Simulation summary

crystal, space group, case, method, B0 [GPa]
CoNiSe₂, P-3m1, no spin, DFT (r2SCAN), 131
TaF₅, I4/m, -, r²SCAN+rVV10, 35
PdO, P4₂/m, -, DFT-PBE, 169
AlCuTi, Imma, -, DFT (r2SCAN), 134
AlLiO₂, Pmmn, -, DFT (r2SCAN), 159
Ti2Sn, P63/mmc, -, DFT (r2SCAN), 122
Re₂W₃ScB₄, P4₂/mmc, -, DFT (r2SCAN), 317
Al₅CrO₁₂H₆, Cm, -, r²SCAN+U, 108